PBEsol on HSE06 geometries gives fluorine incorporated on the oxygen sublattice next to hydrogen in an interstitial position in monoclinic HZO (Pc) (polar orthorhombic phase, Hf and Zr in alternate (001) planes, charge +1, spin 1/2, on the O site with 1 Hf and 2 Zr at a mean 2.11 Å, about C1 symmetry, nucleus: Zr with 7 O at 2.07 to 2.21 Å, 3.34 Å from the atom with the most spin) (remark: hardly checked against measurements for such a metal; this charge is never the stable one; much of the isotropic part may be the PAW potential's error; the isotropic part is numerically unsure by about 3 MHz; the orbital term is left out, and may be large; the isotropic part lacks core polarization) an isotropic component of the ⁹¹Zr hyperfine tensor of 18.4 MHz.
PBEsol on HSE06 geometries predicts that a zirconium self-interstitial in baddeleyite (zirconia) (charge +3, spin 1/2, about C1 symmetry, nucleus: Zr with 7 O at 2.01 to 2.36 Å and 1 Zr at 2.57 Å, 2.57 Å from the atom with the most spin) (remark: hardly checked against measurements for such a metal; much of the isotropic part may be the PAW potential's error; the isotropic part is numerically unsure by about 3 MHz; the orbital term is left out, and may be large; the isotropic part lacks core polarization) has an isotropic component of the ⁹¹Zr hyperfine tensor of 15.6 MHz.
DD-PBE0 on HSE06 geometries gives a vacant silicon site in zircon-type ZrSiO4 (charge -3, spin 1/2, about Cs symmetry, nucleus: Zr with 8 O at 1.98 to 2.41 Å, 2.15 Å from the atom with the most spin) (remark: this charge is never the stable one; the isotropic part is numerically unsure by about 3 MHz; the isotropic part lacks core polarization) an isotropic component of the ⁹¹Zr hyperfine tensor of -3.77 MHz.